When the Σ17 (410)[001] symmetric tilt grain boundary in fcc Cu (loaded along the interface normal at 0 K with lateral lattice parameters held, 54-site bicrystal, 3.6 Å narrowest in-plane repeat, 12 Å between GBs, 450 eV cutoff, strain with respect to the clean bicrystal's length) is calculated with r²SCAN (remark: not fully relaxed), the largest interstitial hole radius at 15% strain, measured to the nearest atom centre is 2.8 angstrom and the maximum relative lateral slip of neighbor atoms at 15% strain is 1.1 angstrom.